Q: What does DFT (r2SCAN) give for the (211) surface of Nb6Si5 [Ibam]?
A: The workfunction is 4.28 eV.